Simulation summary

[B3LYP-D4/C-PCM] breaking of the Ge-Si bond in a cluster model of SiGe, Ge(OH)2F-SiH3, on reaction with OH⁻ in the aqueous phase, explicit solvation by 3 further H2O, 1 mol dm⁻³ etchant, by an associative mechanism (remark: this method missed its lab check; ωB97M-V's barriers for Ge and SiGe are far above those from measured etch rates): Gibbs energy rise at 25 °C (between the two points that set ωB97M-V's barrier) = 130.6 kJ/mol